DFT results

According to PET-MAD-S 1.6 (machine-learned potential), ordered AlP₀.₂₅As₀.₇₅ in Amm2, no. 38 has a Debye temperature from elastic constants of 412.9 K.
At the rVV10 level, GeBiSbTe4 in R3m (remark: doubtful) shows an average DOS within approximately ±0.2 eV of the Fermi level of 0.144 states/eV per atom.